compound, case, method, remark, QCC C_Q for In-115 [MHz]
amorphous InGaZnO4 quenched at 270 K/ps, "In atom (bonded to 5 O; 3.93 Å from the defect) at an O vacancy (charge +2; the missing O was bonded to 2 In and 1 Zn; nearest metals Zn at 2.0 Å, In at 2.5 Å, In at 2.6 Å, Zn at 2.8 Å and Zn at 3.0 Å)", HSE06 on r²SCAN geometries, "such values missed their lab check, which had only other elements; a learned potential made the glass; includes a lasting rearrangement of the glass", -218